Computed values

| Crystal | Space group | Case | Theory | Remark | Result |
|---|---|---|---|---|---|
| orthorhombic Pd2V | Immm | j: 0.8, double counting: fixed, bands: r2scan, kelvin: 600 | r2SCAN+DMFT at 600 K with J = 0.8 eV and a fixed double counting, paramagnetic, with an assumed rate for phonons | with mostly assumed scattering | paramagnet's resistivity at 600 K by DMFT 46 μΩ cm; paramagnet's Seebeck coefficient at 600 K by DMFT 0.0 μV/K |
| cubic ordered MgSe0.75S0.25 (331) surface | P-43m | - | r2SCAN meta-GGA | - | surface energy 0.72 J/m² |